First-principles data

DFT-r2SCAN gives an O atom (bonded to 2 Ga and 2 Zn at 1.91 to 2.16 Å) in a-InGaZnO4 at a low density of 5.53 g/cm³ (melt-quench model no. 4, without defects) (remark: such values missed their lab check; a learned potential made the glass) a ¹⁷O NMR quadrupolar coupling parameter C_Q of 3.69 MHz and an asymmetry ηQ of the quadrupole coupling tensor of 0.70.